Computed values

## amorphous ternary oxide containing gallium and zinc in a mole ratio of 1 to 5, Ga atom (neighbours O at 1.83, 1.84, 1.84 and 1.89 Å; nearest metal Zn at 2.92 Å), pristine structure from quench run 4
r²SCAN ΔSCF results
remark: not checked against measurements; a learned potential made the glass
Ga 2p XPS binding energy shift vs. the mean over Ga atoms in the defect-free film: -0.01 eV

## amorphous Ga-Zn oxide (Ga:Zn = 5:1), Ga atom (with a share of the trapped electrons; neighbours O at 1.91, 1.91 and 2.05 Å; nearest metal Ga at 2.47 Å; 2.55 Å from the defect) at interstitial H (charge -1; as a hydroxyl; nearest metals Ga at 2.3 Å, Zn at 2.4 Å, Ga at 2.6 Å, Ga at 3.1 Å and Zn at 3.2 Å)
HSE06 ΔSCF on r²SCAN geometries results
remark: not checked against measurements; a learned potential made the glass; metals trap two of the electrons; without the cell's charged background, about 0.2 eV higher per unit of positive charge
Ga 2p XPS binding energy shift vs. the mean over Ga atoms in the defect-free film: -0.49 eV

## amorphous In-Ga-Zn oxide (In:Ga:Zn = 1:3:6), Ga atom (with a share of the trapped electrons; neighbours O at 1.94, 1.94 and 2.08 Å; nearest metal Ga at 2.37 Å; 0.96 Å from the defect) at an O vacancy (charge 0; the missing O was bonded to 2 Ga and 1 Zn; nearest metals Ga at 1.0 Å, Ga at 2.0 Å, Zn at 2.4 Å, Zn at 3.1 Å and Zn at 3.6 Å)
LAK ΔSCF on r²SCAN geometries results
remark: not checked against measurements; a learned potential made the glass
Ga 2p XPS binding energy shift vs. the mean over Ga atoms in the defect-free film: 0.11 eV

## amorphous Ga-Zn oxide (Ga:Zn = 2:1), Ga atom (neighbours O at 1.87, 1.92, 1.96 and 2.08 Å; H at 1.61 Å; nearest metal Zn at 2.86 Å; 1.61 Å from the defect) at an O vacancy with one H 2.5 Å away (charge -1; as H on metal; the missing O was bonded to 2 Ga and 2 Zn; the metals nearest to the vacant site are Zn at 1.6 Å, Ga at 2.1 Å, Ga at 2.2 Å, Zn at 2.4 Å and Ga at 3.6 Å)
HSE06 ΔSCF on r²SCAN geometries results
remark: not checked against measurements; a learned potential made the glass; metals trap two of the electrons; without the cell's charged background, about 0.2 eV higher per unit of positive charge
Ga 2p XPS binding energy shift vs. the mean over Ga atoms in the defect-free film: -0.75 eV

## amorphous ternary oxide containing indium and gallium in a mole ratio of 1 to 5, Ga atom (with a share of the trapped electrons; neighbours O at 1.90, 1.96 and 1.96 Å; nearest metal Ga at 2.48 Å; 2.41 Å from the defect) at interstitial H (charge -1; as a hydroxyl; nearest metals Ga at 2.4 Å, Ga at 2.5 Å, In at 2.6 Å, Ga at 3.0 Å and Ga at 3.1 Å)
LAK ΔSCF on r²SCAN geometries results
remark: not checked against measurements; a learned potential made the glass; metals trap two of the electrons, and in HSE06 such forms are almost never as stable as charge +1; without the cell's charged background, about 0.2 eV higher per unit of positive charge
Ga 2p XPS binding energy shift vs. the mean over Ga atoms in the defect-free film: -0.30 eV